Computed values

| compound | space group | functional | result |
|---|---|---|---|
| Sr₂Pd₃Sn₄Bi | P4̄m2, #115 | r2SCAN | average Sr Bader charge 1.41 e; average Pd Bader charge -0.90 e; average Sn Bader charge 0.01 e; average Bi Bader charge -0.15 e |
| Gd₄OsCl₄ | C2/c, #15 | r2SCAN+rVV10 | average Gd Bader charge 1.51 e; average Os Bader charge -2.78 e; average Cl Bader charge -0.82 e |
| CeYGa₃ | Cmcm, #63 | r2SCAN | average Ce Bader charge 1.43 e; average Y Bader charge 1.59 e; average Ga Bader charge -1.01 e |
| BaAu₆Ge₄ | P1, #1 | r2SCAN | average Ba Bader charge 1.39 e; average Au Bader charge -0.52 e; average Ge Bader charge 0.43 e |
| Fr₃MoS₄ | Pmmn, #59 | r2SCAN+rVV10 | average Fr Bader charge 0.82 e; average Mo Bader charge 1.50 e; average S Bader charge -0.99 e |
| TlYTe2O8 | C2/c | r2SCAN | average Tl Bader charge 0.81 e; average Y Bader charge 2.33 e; average Te Bader charge 3.42 e; average O Bader charge -1.25 e |
| LaScPd₂Ge₂ | P3̄m1, #164 | r2SCAN | average La Bader charge 1.59 e; average Sc Bader charge 1.61 e; average Pd Bader charge -0.98 e; average Ge Bader charge -0.62 e |
| Rb₃CuMn₂Cl₉ | C2/m, #12 | r2SCAN+U | average Rb Bader charge 0.88 e; average Cu Bader charge 1.00 e; average Mn Bader charge 1.48 e; average Cl Bader charge -0.73 e |
| AgRe2O8 | P-1 | r2SCAN+rVV10 | average Ag Bader charge 1.23 e; average Re Bader charge 2.94 e; average O Bader charge -0.89 e |
| Rb₂CuNiCl₆ | I4/mmm, #139 | r2SCAN+U | average Rb Bader charge 0.88 e; average Cu Bader charge 1.00 e; average Ni Bader charge 1.18 e; average Cl Bader charge -0.66 e |
| Sc₂C | P6₃/mmc, #194 | r2SCAN | average Sc Bader charge 1.19 e; average C Bader charge -2.34 e |
| Mg₂Nb₂O₇ | C2/m, #12 | r2SCAN | average Mg Bader charge 1.78 e; average Nb Bader charge 2.80 e; average O Bader charge -1.31 e |